Computed values

* a-InGaZnO4 (cooling rate 270 K/ps), Zn atom (neighbours O at 1.91, 1.93 and 2.09 Å; H at 1.72 Å; nearest metal In at 3.16 Å; 1.72 Å from the defect) at an O vacancy holding one H (charge +1; as H on metal; the missing O was bonded to 2 In and 1 Zn; nearest metals Zn at 1.9 Å, In at 2.1 Å, In at 2.3 Å, Ga at 3.2 Å and Ga at 3.3 Å): HSE06 ΔSCF on r2SCAN geometries (remark: not checked against measurements; a learned potential made the glass; without the cell's charged background, about 0.2 eV higher per unit of positive charge) Zn 2p XPS binding energy shift vs. the mean over Zn atoms in the defect-free film -0.11 eV